Simulation summary

rhombohedral YTlS2 (space group R-3m, #166) was studied in GGA-PBEsol (remark: without LO-TO splitting), where its ω_max(Γ) equals 266 cm^-1. orthorhombic LaOs2B2 (space group Fddd, #70) was studied in r2SCAN+rVV10, where its E_f equals -0.50 eV atom⁻¹. hexagonal NbRuPd (space group P63/mmc, #194) was studied in MS-PBEl, where its E_f equals -0.24 eV atom⁻¹. tetragonal KMgP (space group P4/nmm, #129) was studied in AM05, where its E_f equals -0.66 eV atom⁻¹. Within WC, Ir2InPb (space group P4/mmm) (on the lattice of Ir2InGa) (remark: doubtful) is found to have a mean magnitude of the group velocity on the Fermi surface of 7.505 10⁵ m/s. Within GGA-PBEsol, C40 tungsten disilicide ([11-20] axis strained by +1.6%, remaining dimensions unchanged) is found to have a strain energy of 4.604 meV/atom and a uniaxial stress (+ tensile, − compressive) of 6.777 GPa. Within MACE-MPA-0 (machine-learned potential), tetragonal LaNiRuGe2 (space group I-4m2, #119) is found to have a K_0 of 88 GPa. Within HSE06 hybrid DFT, rhombohedral RbO3Cl (space group R3m, #160) (remark: doubtful: it relaxed to a cell whose proportions differ from the given one's by over 8%) is found to have a calculated bandgap energy of 7.29 eV.